Within PW6B95-D3(BJ)//ωB97X-D3(BJ), gaseous Ir(CH3O)3F3 (remark: the doublet is spin-contaminated, so the true gap may be twice this; strong spin-orbit coupling is left out) is found to have a ΔE(doublet − quartet) of 14.1 kJ/mol.